First-principles data

## bare Ru(0001) surface versus a methylated amorphous SiO2 surface used to model SiOCH, with 2.8 Si-CH3 and 1.4 OH per nm², initial uptake of bis(2,4-dimethylpentadienyl)ruthenium after the inhibitor bis(dimethylamino)dimethylsilane (100 Pa; a full layer wherever it stays), precursor at 10 Pa
transition-state theory on r2SCAN+rVV10 (no better than guessing on published processes) results
remark: this method missed its lab check on sticking probabilities; first steps on ideal surfaces, not a film's selectivity; one patch of a glass that a learned potential made; the slab may have a lower form; this approach missed its lab check on selectivity; uptake on Ru(0001) may be too high; uptake on SiOCH is rough
log10 of the uptake rate ratio of Ru(0001) to SiOCH at 150 °C: 10.3
log10 of the uptake rate ratio of Ru(0001) to SiOCH at 250 °C: 7.9
log10 of the uptake rate ratio of Ru(0001) to SiOCH at 350 °C: 6.3